Simulation summary

| Formula | Case | Method | Remark | Result |
|---|---|---|---|---|
| amorphous indium gallium zinc oxide with an atomic ratio of In:Ga:Zn = 1:2:1 | O atom (bonded to 1 Ga and 2 Zn at 1.83 to 1.94 Å), quenched, defect-free, sample ID 4 | HSE06 on r²SCAN geometries | such values missed their lab check; a learned potential made the glass | ¹⁷O QCC (C_Q) 5.20 MHz |
| aqueous cleavage of the Si-O bond of Si(OPO(OH)2)(OSiH3)2-OSiH3 (a cluster model of SiO2) by water (helped by H3PO4) | 3 additional explicit H₂O, etchant at 1 mol L⁻¹, alternative pathway (associative) rather than the lowest found | r²SCAN-D4/SMD//B3LYP-D4 | this method missed its lab check | activation free energy at 25 °C (largest rise from the reactants or any earlier minimum) 49.6 kJ/mol |
| the first transition state in the aqueous cleavage of the Zr-O bond of Zr(OH)3-OSi(OH)3 (a cluster model of a silicate of Zr) by H2O2 (keeping its O-O bond) | 3 further explicit waters, etchant at 1 mol/L, a path on which the metal first binds the new group; at this point: Zr-O forms | B3LYP-D4/C-PCM | - | Zr–O_LG distance (LG: leaving group) 2.005 Å; imag. freq. (abs. value) 90 cm⁻¹; interatomic distance r(Zr-O) for the developing bond 3.045 Å; ∠(forming bond, bond to LG) 83 deg |
| clean Si(001)-2×1, with its top three layers of Ge | reaction Si2H6(g) → Si2H5* + H* (dissociative adsorption) at the two atoms of one dimer (bare Ge and bare Ge), 2.36 nm² cell | transition-state theory on rev-vdW-DF2//r²SCAN+rVV10 | r2SCAN+rVV10 missed its lab check on barriers | log10 of the reaction rate per free site in s⁻¹ from the gas at 1 Torr and 400 °C 0.1; log10 of the reaction rate per free site in s⁻¹ from the gas at 1 Torr and 600 °C 0.5; log10 of the reaction rate per free site in s⁻¹ from the gas at 1 Torr and 800 °C 0.8; log10 of the reaction rate per free site in s⁻¹ from the gas at 1 Torr and 1000 °C 1.0; log10(k/s⁻¹) from the adsorbed state at 400 °C 7.5; log10(k/s⁻¹) from the adsorbed state at 600 °C 8.5 |